{"formula": "CuAu-I-type AsGa2Sb", "xc": "GGA-PBEsol", "C44 [GPa]": 43.63, "Voigt-Reuss-Hill Poisson ratio ν_VRH": 0.253, "empirically estimated Vickers hardness [GPa]": 5.248, "longitudinal wave velocity of the polycrystalline aggregate [km/s]": 4.389, "transverse elastic wave velocity in the polycrystal [km/s]": 2.523, "θ_D from elastic constants [K]": 283.2}
{"formula": "GaNiRuSc", "sg": "#216", "xc": "GAM", "C44 [GPa]": 97.46, "Voigt-Reuss-Hill Poisson ratio ν_VRH": 0.259, "longitudinal wave velocity of the polycrystalline aggregate [km/s]": 5.658, "transverse elastic wave velocity in the polycrystal [km/s]": 3.227, "θ_D from elastic constants [K]": 436.7}
{"formula": "HgCu4", "sg": "I4/m", "xc": "PET-OMAD-S (machine-learned potential)", "C44 [GPa]": 61.38, "Voigt-Reuss-Hill Poisson ratio ν_VRH": 0.385, "longitudinal wave velocity of the polycrystalline aggregate [km/s]": 3.995, "transverse elastic wave velocity in the polycrystal [km/s]": 1.730, "θ_D from elastic constants [K]": 247.2}
{"formula": "Ni2In2Sb", "sg": "P-3m1", "xc": "MACE-MPA-0 (machine-learned potential)", "C44 [GPa]": 33.27, "Voigt-Reuss-Hill Poisson ratio ν_VRH": 0.340, "longitudinal wave velocity of the polycrystalline aggregate [km/s]": 3.876, "transverse elastic wave velocity in the polycrystal [km/s]": 1.911, "θ_D from elastic constants [K]": 241.2}
{"formula": "GaLi2Te4Y", "sg": "#82", "xc": "PET-OMat-S (machine-learned potential)", "C44 [GPa]": 9.34, "Voigt-Reuss-Hill Poisson ratio ν_VRH": 0.359, "longitudinal wave velocity of the polycrystalline aggregate [km/s]": 2.820, "transverse elastic wave velocity in the polycrystal [km/s]": 1.322, "θ_D from elastic constants [K]": 136.4}
{"formula": "CsI3K2", "sg": "#164", "xc": "PET-OMat-S (machine-learned potential)", "C44 [GPa]": 7.04, "Voigt-Reuss-Hill Poisson ratio ν_VRH": 0.284, "longitudinal wave velocity of the polycrystalline aggregate [km/s]": 2.220, "transverse elastic wave velocity in the polycrystal [km/s]": 1.219, "θ_D from elastic constants [K]": 109.2}
{"formula": "Hg4STe3", "sg": "#156", "xc": "PET-OMat-S (machine-learned potential)", "C44 [GPa]": 11.86, "Voigt-Reuss-Hill Poisson ratio ν_VRH": 0.336, "longitudinal wave velocity of the polycrystalline aggregate [km/s]": 2.688, "transverse elastic wave velocity in the polycrystal [km/s]": 1.337, "θ_D from elastic constants [K]": 137.4}
{"formula": "CdMgMn4Te6", "sg": "#156", "xc": "SevenNet-0 (machine-learned potential)", "remark": "not the ground state", "C44 [GPa]": 8.20, "Voigt-Reuss-Hill Poisson ratio ν_VRH": 0.396, "longitudinal wave velocity of the polycrystalline aggregate [km/s]": 3.171, "transverse elastic wave velocity in the polycrystal [km/s]": 1.317, "θ_D from elastic constants [K]": 137.8}
{"formula": "BaGaPdZn", "sg": "#160", "xc": "PET-MAD-S 1.6 (machine-learned potential)", "C44 [GPa]": 13.02, "Voigt-Reuss-Hill Poisson ratio ν_VRH": 0.335, "longitudinal wave velocity of the polycrystalline aggregate [km/s]": 3.538, "transverse elastic wave velocity in the polycrystal [km/s]": 1.764, "θ_D from elastic constants [K]": 203.2}
{"formula": "As2B4PSb", "sg": "#160", "xc": "SevenNet-l3i5 (machine-learned potential)", "C44 [GPa]": 60.08, "Voigt-Reuss-Hill Poisson ratio ν_VRH": 0.278, "empirically estimated Vickers hardness [GPa]": 10.09, "longitudinal wave velocity of the polycrystalline aggregate [km/s]": 6.582, "transverse elastic wave velocity in the polycrystal [km/s]": 3.648, "θ_D from elastic constants [K]": 498.5}
{"formula": "Ga7P2As2Sb3", "sg": "R3m", "xc": "PET-OMat-S (machine-learned potential)", "C44 [GPa]": 29.87, "Voigt-Reuss-Hill Poisson ratio ν_VRH": 0.245, "empirically estimated Vickers hardness [GPa]": 4.986, "longitudinal wave velocity of the polycrystalline aggregate [km/s]": 4.449, "transverse elastic wave velocity in the polycrystal [km/s]": 2.584, "θ_D from elastic constants [K]": 289.9}
{"formula": "KSbTe2", "sg": "#160", "xc": "PET-MAD-S 1.6 (machine-learned potential)", "C44 [GPa]": 15.05, "Voigt-Reuss-Hill Poisson ratio ν_VRH": 0.278, "longitudinal wave velocity of the polycrystalline aggregate [km/s]": 3.015, "transverse elastic wave velocity in the polycrystal [km/s]": 1.672, "θ_D from elastic constants [K]": 167.6}
{"formula": "GePd4Si", "sg": "#99", "xc": "PET-OMat-S (machine-learned potential)", "C44 [GPa]": 27.11, "Voigt-Reuss-Hill Poisson ratio ν_VRH": 0.387, "longitudinal wave velocity of the polycrystalline aggregate [km/s]": 4.624, "transverse elastic wave velocity in the polycrystal [km/s]": 1.984, "θ_D from elastic constants [K]": 268.4}
{"formula": "Ge2Si3Sn", "sg": "#119", "xc": "GFN1-xTB (tight binding)", "C44 [GPa]": 37.42, "Voigt-Reuss-Hill Poisson ratio ν_VRH": 0.312, "empirically estimated Vickers hardness [GPa]": 5.046, "longitudinal wave velocity of the polycrystalline aggregate [km/s]": 5.524, "transverse elastic wave velocity in the polycrystal [km/s]": 2.889, "θ_D from elastic constants [K]": 333.3}
{"formula": "AlBeInSe4", "sg": "#82", "xc": "PET-OMAD-S (machine-learned potential)", "C44 [GPa]": 35.52, "Voigt-Reuss-Hill Poisson ratio ν_VRH": 0.256, "longitudinal wave velocity of the polycrystalline aggregate [km/s]": 4.072, "transverse elastic wave velocity in the polycrystal [km/s]": 2.330, "θ_D from elastic constants [K]": 268.6}
{"formula": "CTiV", "sg": "#109", "xc": "SevenNet-l3i5 (machine-learned potential)", "remark": "doubtful: it relaxed to a cell whose proportions differ from the given one's by over 8%", "C44 [GPa]": 83.38, "Voigt-Reuss-Hill Poisson ratio ν_VRH": 0.340, "longitudinal wave velocity of the polycrystalline aggregate [km/s]": 7.293, "transverse elastic wave velocity in the polycrystal [km/s]": 3.593, "θ_D from elastic constants [K]": 521.8}
{"formula": "K2CrH5", "sg": "P4/mmm", "xc": "PET-OMat-S (machine-learned potential)", "remark": "not the ground state", "C44 [GPa]": 12.02, "maximum zone-centre vibrational frequency of the computational cell [cm^-1]": 1505, "Voigt-Reuss-Hill Poisson ratio ν_VRH": 0.229, "longitudinal wave velocity of the polycrystalline aggregate [km/s]": 4.632, "transverse elastic wave velocity in the polycrystal [km/s]": 2.747, "θ_D from elastic constants [K]": 357.4}
{"formula": "In2Sr3Zn", "sg": "#123", "xc": "PET-OMat-S (machine-learned potential)", "C44 [GPa]": 24.36, "Voigt-Reuss-Hill Poisson ratio ν_VRH": 0.235, "longitudinal wave velocity of the polycrystalline aggregate [km/s]": 3.265, "transverse elastic wave velocity in the polycrystal [km/s]": 1.921, "θ_D from elastic constants [K]": 198.3}
{"formula": "CGaV2", "sg": "#166", "xc": "SevenNet-0 (machine-learned potential)", "C44 [GPa]": 49.35, "Voigt-Reuss-Hill Poisson ratio ν_VRH": 0.366, "longitudinal wave velocity of the polycrystalline aggregate [km/s]": 6.080, "transverse elastic wave velocity in the polycrystal [km/s]": 2.797, "θ_D from elastic constants [K]": 408.8}
{"formula": "BInN2", "sg": "#115", "xc": "PET-MAD-S 1.6+D3(BJ) (machine-learned potential)", "C44 [GPa]": 88.86, "Voigt-Reuss-Hill Poisson ratio ν_VRH": 0.305, "longitudinal wave velocity of the polycrystalline aggregate [km/s]": 7.471, "transverse elastic wave velocity in the polycrystal [km/s]": 3.959, "θ_D from elastic constants [K]": 614.3}
{"formula": "As2KNaZn2", "sg": "#164", "xc": "PET-OMAD-S+D3(BJ) (machine-learned potential)", "C44 [GPa]": 21.09, "Voigt-Reuss-Hill Poisson ratio ν_VRH": 0.205, "longitudinal wave velocity of the polycrystalline aggregate [km/s]": 4.308, "transverse elastic wave velocity in the polycrystal [km/s]": 2.623, "θ_D from elastic constants [K]": 308.1}
{"formula": "Y3AsS2", "sg": "P-3m1", "xc": "PET-OMat-S (machine-learned potential)", "C44 [GPa]": 68.36, "Voigt-Reuss-Hill Poisson ratio ν_VRH": 0.273, "longitudinal wave velocity of the polycrystalline aggregate [km/s]": 5.386, "transverse elastic wave velocity in the polycrystal [km/s]": 3.008, "θ_D from elastic constants [K]": 354.2}
{"formula": "IrKSe2", "sg": "#166", "xc": "PET-OMat-S+D3(BJ) (machine-learned potential)", "C44 [GPa]": 33.88, "Voigt-Reuss-Hill Poisson ratio ν_VRH": 0.253, "longitudinal wave velocity of the polycrystalline aggregate [km/s]": 3.946, "transverse elastic wave velocity in the polycrystal [km/s]": 2.268, "θ_D from elastic constants [K]": 266.1}
{"formula": "Ag3Na3Sb2", "sg": "#166", "xc": "GGA-PBEsol", "C44 [GPa]": 11.82, "Voigt-Reuss-Hill Poisson ratio ν_VRH": 0.296, "longitudinal wave velocity of the polycrystalline aggregate [km/s]": 3.034, "transverse elastic wave velocity in the polycrystal [km/s]": 1.634, "θ_D from elastic constants [K]": 185.8}
{"formula": "NiGaP", "sg": "F-43m", "xc": "AM05", "C44 [GPa]": 45.81, "direction-averaged ω_p [eV]": 4.814, "ρ_0λ averaged over transport directions [10⁻¹⁶ Ω m²]": 14.06, "Voigt-Reuss-Hill Poisson ratio ν_VRH": 0.387, "longitudinal wave velocity of the polycrystalline aggregate [km/s]": 5.365, "transverse elastic wave velocity in the polycrystal [km/s]": 2.303}
{"formula": "C5MoNbW3", "sg": "#156", "xc": "PET-OMat-S (machine-learned potential)", "C44 [GPa]": 205.8, "Voigt-Reuss-Hill Poisson ratio ν_VRH": 0.231, "longitudinal wave velocity of the polycrystalline aggregate [km/s]": 7.248, "transverse elastic wave velocity in the polycrystal [km/s]": 4.289, "θ_D from elastic constants [K]": 640.8}
{"formula": "Ag2BaSrZn2", "sg": "#164", "xc": "PET-OMAD-S (machine-learned potential)", "C44 [GPa]": 16.24, "Voigt-Reuss-Hill Poisson ratio ν_VRH": 0.303, "longitudinal wave velocity of the polycrystalline aggregate [km/s]": 3.199, "transverse elastic wave velocity in the polycrystal [km/s]": 1.699, "θ_D from elastic constants [K]": 190.0}
{"formula": "In3P2As", "sg": "P-4m2", "xc": "GFN1-xTB (tight binding)", "C44 [GPa]": 24.26, "Voigt-Reuss-Hill Poisson ratio ν_VRH": 0.359, "empirically estimated Vickers hardness [GPa]": 2.941, "longitudinal wave velocity of the polycrystalline aggregate [km/s]": 4.238, "transverse elastic wave velocity in the polycrystal [km/s]": 1.988, "θ_D from elastic constants [K]": 222.0}
{"formula": "C3Si2Ti", "sg": "#156", "xc": "PET-OMAD-S (machine-learned potential)", "C44 [GPa]": 43.75, "Voigt-Reuss-Hill Poisson ratio ν_VRH": 0.302}
{"formula": "PdS", "sg": "P42/mmc", "xc": "PET-OMAD-S (machine-learned potential)", "C44 [GPa]": 13.57, "maximum zone-centre vibrational frequency of the computational cell [cm^-1]": 412.7, "Voigt-Reuss-Hill Poisson ratio ν_VRH": 0.420, "longitudinal wave velocity of the polycrystalline aggregate [km/s]": 4.538, "transverse elastic wave velocity in the polycrystal [km/s]": 1.689, "θ_D from elastic constants [K]": 216.4}
{"formula": "magnesium tin nitride", "sg": "#122", "xc": "PET-MAD-S 1.6 (machine-learned potential)", "C44 [GPa]": 105.9, "Voigt-Reuss-Hill Poisson ratio ν_VRH": 0.281, "longitudinal wave velocity of the polycrystalline aggregate [km/s]": 6.595, "transverse elastic wave velocity in the polycrystal [km/s]": 3.641, "θ_D from elastic constants [K]": 501.1}
{"formula": "CHf2N4", "sg": "#164", "xc": "PET-MAD-S 1.6 (machine-learned potential)", "C44 [GPa]": 23.18, "Voigt-Reuss-Hill Poisson ratio ν_VRH": 0.396, "longitudinal wave velocity of the polycrystalline aggregate [km/s]": 5.283, "transverse elastic wave velocity in the polycrystal [km/s]": 2.195, "θ_D from elastic constants [K]": 320.5}